Formula; Symmetry; Case; Theory; Remark; Result
amorphous InGaO_x (In/Ga = 1/2); -; "O atom (bonded to 1 In and 2 Ga; 3.96 Å from the defect) at an O vacancy (charge +2; the missing O was bonded to 3 Ga; nearest metals Ga at 2.2 Å, Ga at 2.6 Å, Ga at 2.6 Å, Ga at 3.1 Å and Ga at 3.2 Å)"; r2SCAN meta-GGA; "such values missed their lab check; a learned potential made the glass; includes a lasting rearrangement of the glass"; "quadrupole coupling C_Q of ¹⁷O 4.95 MHz; field-gradient asymmetry η 0.16"
GaAs; F-43m; Cu on Ga's site at the As core of the Lomer edge dislocation, Burgers vector 1/2⟨110⟩, line along ⟨110⟩, glide plane (001), core structure: 5/7 ring, one defect per 16.0 Å of line; HSE06 on r²SCAN geometries; "not checked against measurements; the crystal between the cell's cores is strongly sheared"; "most stable charge state (at the core, Fermi level 47% of the way up the gap) -2 e; most stable charge state (in the bulk, Fermi level 47% of the way up the gap) -2 e; transition level above the bulk valence band (0/-1, in the bulk) 0.12 eV; transition level above the bulk valence band (-1/-2, in the bulk) 0.49 eV"
GeF3-NHGe(OH)3 + HCl reaction in water (Ge–N cleavage, cluster model of an oxidized Ge nitride surface); -; reactants plus 3 explicit H2O, preformed etchant complex conc. 1 M, associative mechanism; ωB97M-V/C-PCM//B3LYP-D4; "this method missed its lab check; rough, as its top isn't a saddle"; "Gibbs energy barrier at 25 °C (largest rise from the reactants or any minimum reached first) 53.3 kJ/mol; log10 of the Eyring rate per bond in s⁻¹ (25 °C, 1 mol/L of preassociated etchant) 3.4"
GaN; -; Mo atom occupying a Ga lattice site (Mo_Ga), charge +2, spin 1/2, about Cs symmetry, nucleus: Ga with 4 N at 1.91 to 2.02 Å, 3.25 Å from the atom with the most spin, mean of 2 alike; HSE06 hybrid DFT; the isotropic part lacks core polarization; "isotropic ⁶⁹Ga hyperfine coupling a 59.9 MHz; axial ⁶⁹Ga hyperfine coupling b (A∥ = a + 2b) 4.62 MHz"
Ca-substituted wurtzite ZnO (25% cation-site substitution); -; (0001) film, -3% biaxial strain, one Zn36Ca12O48 SQS, lowest-barrier unconstrained switching path found, 48 f.u.; r²SCAN+rVV10; not checked against measurements; switching barrier 52.7 meV per formula unit
hydroxylated hexagonal (wurtzite) ZnO(10-10) with terminal OH at 3.0, bridging OH at 3.0 and H2O at 3.0 per nm²; -; "Mo atom (in ClMoO2; bonded to 2 O and Cl, and to O of the surface) of reacted MoO2Cl2 (split into ClHMoO3 (with OH from the slab, with no bond to the surface) and Cl (on Zn)), adsorption density 0.75 nm⁻²"; r²SCAN ΔSCF on r²SCAN+rVV10 geometries; "its lab check passed, but had no case like this; its calibration, in a metal, may not carry over; other products may be lower; less sure, as electrons probably drifted into a level that the hole pulls down; functionals disagree widely; less sure for a transition metal in a compound"; core-level Mo 3d5/2 binding energy (from the vacuum level of the adsorbate-free surface, calibrated to one measured line) 237.23 eV
theta-Al2O3; -; H in an interstitial position neighboring H in an interstitial position (H_i–H_i), charge +1, spin 1/2, about C1 symmetry, nucleus: Al with 6 O at 1.85 to 2.01 Å, 3.99 Å from the atom with the most spin; HSE06 hybrid DFT; "this charge is never the stable one; the isotropic part lacks core polarization"; "principal ²⁷Al hyperfine value (smallest in size) 16.1 MHz; principal ²⁷Al hyperfine value (middle in size) 16.1 MHz; principal ²⁷Al hyperfine value (largest in size) 20.2 MHz"
diamond(110):H; -; neutral Al atom on C's site, 1.07 nm² surface cell; r²SCAN+rVV10; "this method missed its lab check; includes a rearrangement of the surface"; segregation energy from the fifth atomic layer to the second atomic layer (negative if favourable) -1.51 eV